## CaO2 (C2/c), (010) surface, 7.1 Å film
WC results
electron affinity: 1.33 eV

## CdHg₂Te₃ (No. 119), (1 0 0) face, 9.2 Å film
HISS results
electron affinity: 4.00 eV

## AsP (No. 166), 2D sheet, 2 layers
HSE06+D3(BJ) results
electron affinity: 4.29 eV

## Pt₃TeS₅, 2D sheet
SG4 results
remark: doubtful
electron affinity: 4.01 eV

## CuAlSSe (Cc), (010) surface, 11.5 Å film
DFT-PBEsol results
electron affinity: 4.01 eV

## CsZnInCl₆ (No. 149), (112̄0) face, 9.7 Å film
DFT-PBEsol results
electron affinity: 3.96 eV

## La₃NTeSe (No. 11), (1 1 0) face, 3.8 Å film
HSE03 results
electron affinity: 2.58 eV

## BaCa₂P₂ (No. 164), (101̄1) face, 10.8 Å film
DFT-HSE06 results
electron affinity: 1.41 eV

## CdZn₃Te₄ (No. 160), (112̄0) face, 10.9 Å film
HLE16 results
electron affinity: 4.35 eV

## SnZrS₃ (No. 62), (0 1 0) face, 7.4 Å film
SG4 results
electron affinity: 4.28 eV

## Sc2Se3, sheet
TASK results
electron affinity: 4.48 eV

## KTlSe3 (Cmc21), (110) surface, 18.0 Å film
WC results
electron affinity: 3.90 eV

## Ga₂Al₃P₅ (No. 160), (112̄0) face, 5.8 Å film
HSEsol results
electron affinity: 4.97 eV

## Ba₂Hf₃O₈ (No. 12), (1 1 0) face, 17.1 Å film
AM05 results
electron affinity: 0.75 eV

## Mg₂SeTe (No. 156), (112̄0) face, 13.2 Å film
HISS results
electron affinity: 3.10 eV

## HfO2 (C2/m), (100) surface, 10.3 Å film
OFR2 results
electron affinity: 2.73 eV
observed: HfO2 (phase not stated): electron affinity = 2.7 eV